First-principles data

Q: What does DD-RSH-CAM give for Ag vacancy in YAg2GaS4 (P1) (site 1a at 0.22 0.94 0.44) (remark: further charges may be stable)?
A: The (+/0) charge transition level above the VBM is 0.10 eV, the (+/0) charge transition level below the CBM is 2.10 eV, the (0/−) charge transition level above the VBM is 0.61 eV and the (0/−) charge transition level below the CBM is 1.60 eV.

Task: estimate the r²SCAN+rVV10 with HSE06 band edges result for a vacant Cd site in monoclinic ordered Mg0.5Cd0.5Te (Cm, monoclinic) (on the 2a site, fractional coordinates 0.75, 0, 0.25).
Answer: (−/2−) charge transition level above the VBM 1.18 eV and (−/2−) charge transition level below the CBM 1.20 eV